Calculated properties

an In vacancy near the interface of pseudomorphic In0.5Ga0.5As on InP(001), 2.2 Å into the In0.5Ga0.5As from interface 1, at a site bonded to 4 As by r2SCAN (remark: one site in one model; the defect moves or rebonds away from this site; not converged with the cell's size; the same calculation in HSE06 missed its lab check) -> effective electron correlation energy, U_eff, of the defect in charge state +1 1.05 eV